DFT results

crystal & case & functional & remark & stable charge across the gap of Si0.75Ge0.25 [e] \\
\hline
V_O close to the interface of SiO$_{2}$ with unstrained Si$_{0.75}$Ge$_{0.25}$(001) & at a depth of 3.1 Å in amorphous SiO$_{2}$ from interface 1, 2-fold coordinated by Si & TASK & one site in one model; shallow levels aren't counted & 0.00 \\